Simulation summary

With HISS, we obtain for an interstitial O2 molecule in amorphous InGaZnO4 of low density (5.53 g/cm³) (at a site beside a void where it rests at charge 0 as a triplet O2 molecule, with O bonded to no metal, and O bonded to no metal, Fermi level at the conduction band minimum, against O2 gas) (remark: a learned potential made the glass; not checked against measurements, and a related check on crystals missed; without dispersion; one site in one model) an energy of formation for charge state -1 of -1.13 eV.
With optB88-vdW//rev-vdW-DF2, we obtain for Ir(acac)2 adsorbed on Ir(111) (acac: acetylacetonate) (remark: the same calculation in rev-vdW-DF2 missed its lab check) a formation energy referenced to solid Ir and gas-phase CH$_{4}$, H$_{2}$O and H$_{2}$ of 9.37 eV.
With optB88-vdW//rev-vdW-DF2, we obtain for Ru(CH$_{2}$CCH$_{2}$)_ads on ruthenium (0001) (remark: the same calculation in rev-vdW-DF2 missed its lab check) a formation energy with Ru(s), CH$_{4}$(g) and H$_{2}$(g) as reference states of 3.58 eV.
With optB88-vdW//rev-vdW-DF2, we obtain for CCCC adsorbed on Rh(211) (remark: the same calculation in rev-vdW-DF2 missed its lab check) an E$_{form}$ using CH$_{4}$ gas and H$_{2}$ gas as references of 5.89 eV.
With rev-vdW-DF2, we obtain for Mo(CH$_{2}$CHCH$_{2}$)(CO)$_{2}$_ads on molybdenum (110) (remark: this method missed its lab check) a formation energy referenced to solid Mo and gas-phase CH$_{4}$, H$_{2}$O and H$_{2}$ of 3.26 eV.
Calculations on CHCHCC* on Al/Ir-terminated IrAl(110) with r2SCAN+rVV10//rev-vdW-DF2 (remark: the same calculation in rev-vdW-DF2 missed its lab check) yield an E$_{form}$ using CH$_{4}$ gas and H$_{2}$ gas as references of 5.89 eV.
Calculations on nitrogen substituting for oxygen in amorphous indium gallium zinc oxide (In:Ga:Zn = 10:1:1) (at an O site originally bonded to In at 2.01 Å, In at 2.12 Å, In at 2.14 Å, Fermi level at the conduction band minimum, against ½N2 and ½O2) with HISS (remark: a learned potential made the glass; not checked against measurements, and a related check on crystals missed; one site in one model) yield an energy of formation for charge state +1 of 5.95 eV and an energy of formation for charge state -1 of 4.27 eV.
Calculations on CH$_{3}$CNCH$_{2}$* on Ni/Si-terminated NiSi(111) with RPBE//rev-vdW-DF2 (remark: the same calculation in rev-vdW-DF2 missed its lab check) yield a formation energy referenced to gas-phase CH$_{4}$, NH$_{3}$ and H$_{2}$ of 3.96 eV.
Calculations on CH$_{3}$N(CH)CH$_{2}$CH(CH$_{3}$)O_ads on nickel (111) with rev-vdW-DF2 (remark: this method missed its lab check) yield a ΔE$_{form}$ (ref. CH$_{4}$(g), NH$_{3}$(g), H$_{2}$O(g), H$_{2}$(g)) of 4.13 eV.
With r2SCAN+rVV10//rev-vdW-DF2, we obtain for Ti(NH$_{2}$)(HI)I$_{2}$* on N/Ti-terminated TiN(100) (remark: the same calculation in rev-vdW-DF2 missed its lab check; a bond is so stretched that an adsorbate may be little more than its pieces; some starts fell apart, so it may be short-lived) a formation energy referenced to solid Ti and gas-phase HI, NH$_{3}$ and H$_{2}$ of -6.49 eV.
Calculations on interstitial O in amorphous In-Zn oxide (In:Zn = 2:1) (at a site where it rests at charge 0 as a peroxide ion, with O bonded to In at 2.17 Å, In at 2.18 Å, and O bonded to In at 2.14 Å, In at 2.26 Å, Fermi level at the conduction band minimum, against ½O2) with HISS (remark: a learned potential made the glass; not checked against measurements, and a related check on crystals missed; a single hole may be bound too weakly; one site in one model) yield an energy of formation for charge state -1 of 0.07 eV.
With DD-PBE0, we obtain for N_O in amorphous Ga-Zn oxide (Ga:Zn = 1:5) (mean over sites, Fermi level at the conduction band minimum, against ½N2 and ½O2) (remark: a learned potential made the glass; not checked against measurements, and a related check on crystals missed) an energy of formation for charge state +1 of 6.34 eV and an energy of formation for charge state -1 of 3.23 eV.